Task: estimate the B3LYP-D4/C-PCM result for the wet-etch step in which H<sub>3</sub>PO<sub>4</sub> in water breaks the Ge-O bond of GeF<sub>3</sub>-OSiH<sub>3</sub> (cluster model of the oxide formed on SiGe) (associative pathway, 3 additional explicit waters, etchant concentration 1 mol/L) (remark: this method missed its lab check).
Answer: Gibbs energy rise at 25 °C (between the two points that set ωB97M-V's barrier) 46.2 kJ/mol

Q: What does B3LYP-D4/C-PCM give for the reaction of HF with Si(NH<sub>2</sub>)<sub>3</sub>–CH<sub>2</sub>SiH<sub>3</sub> (model compound for SiCN) that cleaves the Si–C linkage in aqueous solution (associative pathway, 3 additional explicit waters, etchant concentration 1 mol/L) (remark: this method missed its lab check; probably overstates the barrier, as another protonated group would leave first)?
A: The Gibbs energy rise at 25 °C (between the two points that set ωB97M-V's barrier) is 151.4 kJ/mol.

Q: What does B3LYP-D4/C-PCM give for Al-O bond breaking by H<sub>2</sub>PO<sub>4</sub>⁻(aq) in Al<sub>2</sub>O<sub>3</sub> modeled as an Al(OH)<sub>2</sub>(H<sub>2</sub>O)-OAl(OH)<sub>2</sub>(H<sub>2</sub>O) cluster (3 additional explicit H₂O, etchant at 1 mol L⁻¹, path starting with binding of the new group at the metal center) (remark: this method missed its lab check; the metal has fewer neighbors than in many solids, so may react far more easily than its film; the metal may hold too few waters; ωB97M-V's barriers on metals are below measured ones; forms with a further bridge, which can be much lower, were left out)?
A: The Gibbs energy rise at 25 °C (between the two points that set ωB97M-V's barrier) is 45.0 kJ/mol.

Task: estimate the B3LYP-D4/C-PCM result for the aqueous cleavage of the Si-O bond of Si(OH)3-OH by two HF (extra explicit H2O: 3, etchant: 1 mol/L, preassociated, mechanism: associative) (remark: this method missed its lab check).
Answer: Gibbs energy rise at 25 °C (between the two points that set ωB97M-V's barrier) 58.1 kJ/mol

Q: What does B3LYP-D4/C-PCM give for the attack of HF(aq) that breaks the Si–N bond of Si(NH<sub>2</sub>)<sub>2</sub>F-NH<sub>2</sub> (a cluster representing silicon nitride) (associative pathway, 3 additional explicit waters, etchant concentration 1 mol/L) (remark: this method missed its lab check; ωB97M-V's Si-N barriers are far below those from measured etch rates)?
A: The Gibbs energy rise at 25 °C (between the two points that set ωB97M-V's barrier) is 23.1 kJ/mol.

Task: estimate the B3LYP-D4/C-PCM result for the aqueous cleavage of the Si-O bond of SiF2-O in the ring SiF2O(SiH2O)2 (a cluster model of strained SiO2) by acid hydrolysis with H3O⁺ (associative pathway, 3 additional explicit waters, etchant concentration 1 mol/L) (remark: this method missed its lab check; probably too high, as the hydronium must stay beside the bond).
Answer: Gibbs energy rise at 25 °C (between the two points that set ωB97M-V's barrier) 78.6 kJ/mol

Q: What does B3LYP-D4/C-PCM give for the aqueous oxidation of the Ge-Ge bond of GeH2(GeH3)-GeH3 (a cluster model of germanium) by H2O2 (3 further explicit waters, etchant at 1 mol/L, one-step oxidation) (remark: this method missed its lab check; B3LYP-D4 and ωB97M-V disagree, so the saddle may be misplaced; ωB97M-V's barriers for Ge and SiGe are far above those from measured etch rates)?
A: The Gibbs energy rise at 25 °C (between the two points that set ωB97M-V's barrier) is 144.5 kJ/mol.

Q: What does B3LYP-D4/C-PCM give for the aqueous oxidation of the Si-Si bond of Si(OSiH3)(SiH3)(OH)-SiH3 (a cluster model of silicon with oxygen) by HO2⁻ (3 further explicit waters, etchant at 1 mol/L, multistep oxidation) (remark: this method missed its lab check)?
A: The Gibbs energy rise at 25 °C (between the two points that set ωB97M-V's barrier) is 38.0 kJ/mol.